* 10H-zinc sulphide (space group P63mc), -1.5% [11-20] uniaxial strain: PBEsol computed lowest direct bandgap 2.054 eV; vs measured: unstrained ZnS (β, F-43m): band gap 3.6 eV (0 K)